Simulation summary

formula  symmetry  system  functional  remark  result
C2H4 on the 2×1 reconstructed Ge(100) surface terminated by one H per dimer atom  -  0.78 intact molecules per nm²  ωB97M-V//r2SCAN+rVV10  not checked against measurements; at best metastable, as a reacted form is lower in r2SCAN+rVV10  adsorption energy (negative if bound) -0.20 eV
Zn monomer on Mg(0001)  -  -  RPBE  the same calculation in r2SCAN+rVV10 missed its lab check on barriers  hopping diffusion barrier in the easiest direction 0.040 eV; barrier for exchange with a surface atom 0.553 eV
CH3CH2I* on I-precovered Ir(111), 4.8 I nm⁻²  -  1.03 nm² surface supercell  rev-vdW-DF2  this method missed its lab check on clean surfaces  adsorption energy (negative if bound) -0.59 eV; change in adsorption energy from the clean surface (positive if weaker) 0.58 eV
bare NiO(100)  -  etch step CF3I(g) → CF3 (near the surface, with no covalent bond to it) + I (on 2 Ni) (CF3I breaking its C-I bond), 1.38 nm² cell  r2SCAN+rVV10  no Hubbard U; the product is barely a minimum  zero-point correction to the reaction energy (from the separated reactants to the product) -0.01 eV
bare W(100)  -  one impact of a neutral 25 eV He atom, incident along the normal, on a line that passes 1.18 Å from W at the top and 1.79 Å from W at the top, slab at 0 K  r2SCAN molecular dynamics  not checked against measurements; one trajectory, not a mean  number of the slab's bonds left broken 0.00
pristine InP(110)  -  F atom (in F3S, which has no bond to the surface; bonded to S; F-S 1.58 Å; one of 2 alike) of reacted SF6 (split into F3S (with no bond to the surface), 2 × F (on In) and F (on P)), surface coverage 0.68 nm⁻²  HSE06 ΔSCF on r2SCAN+rVV10 geometries  not checked against measurements; other products may be lower; less sure, as electrons probably drifted into a level that the hole pulls down  core-level F 1s binding-energy shift (relative to F bonded to S in gaseous SF6) -1.97 eV
dissociation of adsorbed HCl into adsorbed Cl and H on Al-terminated Al3Ti(110) precovered with 11.4 Cl per nm²  -  1.4 nm² surface supercell  rev-vdW-DF2  the layer has a lower arrangement that the search missed; the surface itself rearranges; counts from the reactant's rearranged layer; the top may be too high, as its layer is in a higher form than the reactant's; may include a further rebuilding of the surface  Cl-H distance in the transition state (breaking bond) 1.49 Å; magnitude of the transition state's imaginary frequency (rigid slab) 297 cm-1; net Bader charge on the adsorbate in the transition state -0.41 e; zero-point correction to the forward barrier -0.08 eV
N vacancy decorated with 2 F atoms in the interfacial region of Al2O3 on Al0.25Ga0.75N(0001)  -  Al2O3/Al0.25Ga0.75N interface 1, gallium-polar (0001) orientation of the Al0.25Ga0.75N, 1.5 Å into the Al0.25Ga0.75N  DFT-HSE06  one site in one model; the defect moves or rebonds away from this site; not checked against measurements  binding energy (positive if bound) relative to 2 separate atoms of interstitial F 5.1 Å into the Al0.25Ga0.75N (Fermi level at the CBM of Al0.25Ga0.75N) 4.78 eV
anatase TiO2(001) surface hydroxylated with 4.7 singly coordinated (terminal) OH per nm²  -  reaction O-H* + SiH3(NiPr2) → O-SiH3* + HNiPr2 (first ligand exchange), surface cell area 1.28 nm²  r2SCAN+rVV10  -  length of the new Si-O bond in the product 1.66 Å
α-cristobalite SiO2(101) surface with 4.9 single silanol groups per nm²  -  In atom (bonded to 3 Br, and to O of the surface) of intact adsorbed InBr3, surface coverage 0.61 nm⁻²  r2SCAN ΔSCF on r2SCAN+rVV10 geometries  not checked against measurements  core-level In 3d5/2 binding-energy shift (relative to In bonded to 3 Br in gaseous InBr3) -1.27 eV; initial-state part of the In 3d5/2 shift (relative to In bonded to 3 Br in gaseous InBr3) -0.68 eV; final-state (screening) part of the In 3d5/2 shift (relative to In bonded to 3 Br in gaseous InBr3) -0.59 eV
elementary step CH3OH* → CH2OH* + H* on EtCp-covered Rh(111) (1.9 EtCp nm⁻²)  -  1.57 nm² surface supercell  RPBE//rev-vdW-DF2  not checked against measurements  reaction energy (each species adsorbed separately) 0.25 eV
wurtzite GaN  P63mc, No. 186  sulfur-on-nitrogen substitution adjacent to a gallium monovacancy, charge -1, spin 1/2, about C1 symmetry, nucleus: Ga with 3 N at 1.92 to 1.94 Å and 1 S at 2.27 Å, 5.27 Å from the atom with the most spin  DD-PBE0 on HSE06 geometries  the isotropic part lacks core polarization  isotropic ⁶⁹Ga hyperfine coupling a 11.2 MHz; axial ⁶⁹Ga hyperfine coupling b (A∥ = a + 2b) 2.84 MHz
O-doped AlP (F-43m, 7.6×10²⁰ cm⁻³, 3.12% of P sites substituted)  -  neutral impurities periodically arranged on sites of 3m symmetry, undoped crystal's r2SCAN cell dimensions, no spin-orbit interaction  DFT-r2SCAN  not checked against measurements  calculated mean energy of the majority-spin impurity band in the gap (above the valence band edge) 1.34 eV; calculated bottom of the majority-spin impurity band in the gap (above the valence band edge) 1.13 eV; calculated top of the majority-spin impurity band in the gap (above the valence band edge) 1.41 eV; filling of the majority-spin impurity band in the gap 100 %; share on O of the majority-spin impurity band in the gap 13 %; share on O's neighbors of the majority-spin impurity band in the gap 35 %
ZrSiO4  I41/amd  Cu on Si's site, with the pure elements as reservoirs  r2SCAN with HSE06 band edges  not checked against measurements  formation energy with Fermi level in mid gap 8.55 eV; most stable charge with Fermi level in mid gap -2 e
monoclinic ZrO2  -  lead-on-zirconium substitution, N↑ − N↓ equivalent to 0 μB at q = 0 and 1 μB at q = -1  HISS  one charge is never the lowest (negative U); such values missed their lab check  vertical emission energy if radiative (electron capture at charge 0) 0.96 eV; vertical photoionization energy (electron release from charge -1) 3.52 eV
Si(110) with adsorbed H covering the rest of the surface  -  those unreacted Si-H bonds that were held in place (9 per cell) around the step Si2H6(g) → Si2H5* + H* (at two bonded surface atoms (bare Si and bare Ge)), 1.3 nm² supercell  finite-field PBEsol  not checked against measurements; each bond is taken as a local mode  summed infrared intensity of their stretches (before the step, field normal to the surface) 64 km/mol
surface reaction cyclo[CH(SiI)CHCHCHCH](ads) → Cp(ads) + SiI(ads) on Si-terminated C49-TiSi2(021) (a < c < b setting)  -  -  rev-vdW-DF2  not checked against measurements  reaction energy (each species adsorbed separately) -0.05 eV
reaction Cu(hfac)(vtms)* → Cu(CF3C(O)CC(CF3)O)(vtms)* + H* on Cu(111)  -  hfac: hexafluoroacetylacetonate, vtms: vinyltrimethylsilane, SiC5H12  harmonic transition-state theory on r2SCAN+rVV10//rev-vdW-DF2  the same calculation in rev-vdW-DF2 missed its lab check on barriers  log10 of the forward rate constant in s⁻¹ (200 °C) -6.9; log10 of the forward rate constant in s⁻¹ (300 °C) -3.5; log10 of the forward rate constant in s⁻¹ (400 °C) -1.1; log10 of the backward rate constant in s⁻¹ (300 °C, per site at unit coverages) -2.6; log10 of the reaction probability per collision from the gas (300 °C) -6.6
Cu substituting for Mo at the (103)[010] symmetric tilt grain boundary in C11b MoSi2  -  most stable site, one solute atom per 0.99 nm²  DFT-r2SCAN  -  shortest Cu-Si distance from the solute 2.43 Å; shortest Cu-Mo distance from the solute 2.97 Å; Bader charge of the Cu solute -0.06 e; Voronoi volume of the Cu solute 13.5 Å³
a free-standing (011) film of 8 cation layers cut from polar orthorhombic (Pca21) HfO2  -  polar axis c, with 4 H2O taken up on each face per 37 Å² cell  one-shot HSE06 on r2SCAN+rVV10 orbitals and geometries  the same calculation in r2SCAN+rVV10 missed its lab check; includes the effect of the field from its faces' net charge; the bare film is only metastable  energy change from the bare film (per H2O taken up, negative if favorable) -1.111 eV
InSb (F-43m) with Mg on 6.25% of the In sites (9.0×10²⁰ cm⁻³)  -  periodic array of neutral dopants, at the undoped r2SCAN+rVV10 lattice, no spin-orbit coupling  HSE06 on r2SCAN geometries  this method missed its lab check  calculated change in the band gap on doping (between the host-like band edges) 0.119 eV
Al-doped diamond (Fd-3m) with [Al] = 5.5×10²¹ cm⁻³ (3.12 at.% on C sites)  -  periodically doped with neutral impurities, r2SCAN cell parameters from before doping  DFT-r2SCAN  not checked against measurements  calculated change in the band gap from the dopants' lattice strain alone -0.130 eV
protolysis reaction WCl5(g) + CH3C(O)OH(g) → W(CH3C(O)O)Cl4(g) + HCl(g)  -  -  ωB97M-V//ωB97X-D3(BJ)  this method missed its lab check on activation energies; part of the path wasn't followed, so the barrier may be higher; strong spin-orbit coupling is left out  activation enthalpy at 298 K (from separated reactants, doublet path) -12.4 kJ/mol
wurtzite AlN with 8.33% Be and 8.33% Sn on the cation sublattice  -  fully relaxed, one Al40Be4Sn4N48 SQS, uniform switching through the layered hexagonal (P6_3/mmc) structure  HSE06 on r2SCAN+rVV10 geometries  not checked against measurements  switching barrier 252.2 meV per formula unit